Task: estimate the HSE06 on r2SCAN geometries result for an O atom (bonded to 1 In, 1 Ga and 2 Zn; 3.34 Å from the defect) at an O vacancy (charge +2; the missing O was bonded to 2 In and 1 Ga; nearest metals Ga at 2.4 Å, In at 2.5 Å, In at 2.5 Å, Ga at 3.0 Å and Zn at 3.1 Å) in amorphous-phase InGaZnO4 (remark: such values missed their lab check; a learned potential made the glass).
Answer: ¹⁷O QCC (C_Q) -2.08 MHz